Calculated properties

PET-OMAD-S (machine-learned potential) run on In₆Ga₂As₅Sb₃ (space group Pm), point defect Te_Sb (next to 1 Ga and 3 In), substituted fraction x = 1/6 finished: substitution energy = -0.4 eV
vdW-DF3-opt2 run on Zr5Te4 (space group I4/m), Ru substituting for Zr (12-fold site), 1 in 15 (remark: doubtful: it includes the strain energy of another functional's geometry) finished: substitution energy = 1.1 eV